When the band of the O-H stretch of OH bonded to Hf (the 3rd highest in wavenumber of 3 such; one mode per cell) at the reacting site before the step Hf-O-H* + AlMe3 → Hf-O-AlMe2* + CH4 (earlier: HfCl4 binds at O-H and loses Cl as HCl, then H2O replaces the grafted group's Cl with OH, releasing HCl (three times)) on low-cristobalite SiO$_{2}$(101) (single-silanol coverage: 4.9 nm⁻²) (A$_{cell}$ = 1.6 nm²) is calculated with rev-vdW-DF2 (remark: not checked against measurements), the infrared intensity (per cell, field normal to the surface) is 18 km/mol.